corundum-type gallium oxide, Ga-site Mn (MnGa), charge state +1, 3 unpaired electrons by GGA-PBEsol => Mn–O interatomic distance (3 closest O neighbours) 1.88 Å, Mn–O stretching force constant for the 3 nearest O neighbors 7.0 eV/Å², manganese–oxygen separation for the 4th to 6th closest neighbouring oxygen atoms 1.96 Å, k_stretch(Mn–O) for the 4th–6th nearest O 4.3 eV/Å²